Simulation summary

Compound, Symmetry, Functional, Remark, Result
Y4Rh2Pt, R-3m, r2SCAN meta-GGA, -, electronic density of states N(EF) with SO coupling 0.48 per eV per atom; E_coh with spin-orbit coupling 5.45 eV/atom
Sr2HoIrO6, C2/m, r2SCAN meta-GGA, 4f levels left out, electronic density of states N(EF) with SO coupling 0.19 per eV per atom
Nb-Au compound NbAu3, P4/mmm, r2SCAN meta-GGA, -, electronic density of states N(EF) with SO coupling 0.56 per eV per atom
Zr2Au3, P4/nmm, r2SCAN meta-GGA, -, electronic density of states N(EF) with SO coupling 0.43 per eV per atom
palladium gallium telluride Pd8GaTe2, C2/m, r2SCAN meta-GGA, -, electronic density of states N(EF) with SO coupling 0.37 per eV per atom
Rh-Pd-Pt compound Rh4PdPt2, R-3m, r2SCAN meta-GGA, -, electronic density of states N(EF) with SO coupling 1.43 per eV per atom
Y2IrCu2, C2/c, r2SCAN meta-GGA, -, electronic density of states N(EF) with SO coupling 0.45 per eV per atom; E_coh with spin-orbit coupling 4.93 eV/atom
Th7Te12, P-6, r2SCAN+rVV10, -, electronic density of states N(EF) with SO coupling 0.28 per eV per atom
Ta-Mo compound Ta7Mo, Cmmm, r2SCAN meta-GGA, -, electronic density of states N(EF) with SO coupling 1.13 per eV per atom
Ta-Ni-Cu compound TaNi4Cu, F-43m, r2SCAN meta-GGA, -, electronic density of states N(EF) with SO coupling 0.62 per eV per atom; E_coh with spin-orbit coupling 5.13 eV/atom
Ba-In-Sn compound Ba2InSn2, C2/m, r2SCAN meta-GGA, -, electronic density of states N(EF) with SO coupling 0.16 per eV per atom
TaNb2Pd8, C2/m, r2SCAN meta-GGA, -, electronic density of states N(EF) with SO coupling 0.69 per eV per atom
copper technetium iodide CuTcI6, C2/m, r2SCAN+rVV10, -, electronic density of states N(EF) with SO coupling 0.41 per eV per atom
Au-Ga-Sn compound Au6GaSn2, C2/m, r2SCAN meta-GGA, -, electronic density of states N(EF) with SO coupling 0.29 per eV per atom
thallium copper nickel fluoride Tl3Cu2NiF9, P-3m1, r2SCAN+U, -, electronic density of states N(EF) with SO coupling 0.11 per eV per atom
Y2IrSn2, C2/m, r2SCAN meta-GGA, -, electronic density of states N(EF) with SO coupling 0.44 per eV per atom